Task: estimate the r2SCAN+U result for NiPtRh2O6 (R3) (remark: the magnetic order is undecided).
Answer: magnetic moment per atom 0.20 μB per atom

Task: estimate the r2SCAN result for CaZnTaN3 (Cc).
Answer: magnetic moment per atom 0.00 μB per atom

Q: What does r2SCAN give for NaY₃Se₄ (I4/mmm, tetragonal)?
A: The magnetic moment per atom is 0.00 μB per atom.

Q: What does r2SCAN give for Ta5ZnGe2 (I4/mcm)?
A: The magnetic moment per atom is 0.00 μB per atom.

Task: estimate the r2SCAN result for Na2PdS2 (Cmc21).
Answer: magnetic moment per atom 0.00 μB per atom

Task: estimate the HSE06+D3 result for ZnAs₂Cl₂ (R3̄m, rhombohedral).
Answer: magnetic moment per atom 0.00 μB per atom

Q: What does HSE06 give for Hg₂MoO₄ (P2/c, monoclinic)?
A: The magnetic moment per atom is 0.00 μB per atom.

Task: estimate the r2SCAN result for Mg₁₃GeO₁₂ (R3̄m, rhombohedral).
Answer: magnetic moment per atom 0.00 μB per atom

Task: estimate the r2SCAN result for ordered ScTa₀.₂₅Nb₀.₇₅O₄ (Pmm2, orthorhombic).
Answer: magnetic moment per atom 0.00 μB per atom

Task: estimate the r2SCAN+rVV10 result for ordered Cd₀.₅Zn₀.₅CN₂ (I4̄2d, tetragonal).
Answer: magnetic moment per atom 0.00 μB per atom

Task: estimate the r2SCAN+U result for K2Ti5O11 (C2/m).
Answer: magnetic moment per atom 0.00 μB per atom

Q: What does r2SCAN give for BaAl₃ (P6₃/mmc, hexagonal)?
A: The magnetic moment per atom is 0.00 μB per atom.

Task: estimate the r2SCAN result for Zn₃Al (Pm3̄m, cubic).
Answer: magnetic moment per atom 0.00 μB per atom

Q: What does r2SCAN give for ScWB3 (Cmcm)?
A: The magnetic moment per atom is 0.00 μB per atom.

Task: estimate the r2SCAN+rVV10 result for RhPtSb (Pnma, orthorhombic).
Answer: magnetic moment per atom 0.00 μB per atom

Q: What does r2SCAN give for In₅Ga₂N₇ (P3₁, trigonal)?
A: The magnetic moment per atom is 0.00 μB per atom.

Q: What does PBEsol give for CoNi₂Si₆ (Cmcm, orthorhombic)?
A: The magnetic moment per atom is 0.00 μB per atom.

Q: What does r2SCAN+rVV10 give for BiCoTe (P213)?
A: The magnetic moment per atom is 0.00 μB per atom.

Q: What does r2SCAN+rVV10 give for ordered Sn₀.₅Si₀.₅ (P6₃mc, hexagonal)?
A: The magnetic moment per atom is 0.00 μB per atom.

Q: What does r2SCAN+rVV10 give for La₄Mg₂P₃S₂ (P3̄m1, trigonal)?
A: The magnetic moment per atom is 0.00 μB per atom.

Task: estimate the r2SCAN+rVV10 result for CuHgCd₂AlTe₅ (P1, triclinic).
Answer: magnetic moment per atom 0.00 μB per atom

Task: estimate the r2SCAN result for Li₆BeO₄ (Pmmn, orthorhombic).
Answer: magnetic moment per atom 0.00 μB per atom

Task: estimate the r2SCAN result for Ta₃O₂ (P4/mmm, tetragonal).
Answer: magnetic moment per atom 0.00 μB per atom

Task: estimate the r2SCAN result for HoScB4 (P6/mmm) (remark: 4f moments left out).
Answer: magnetic moment per atom 0.00 μB per atom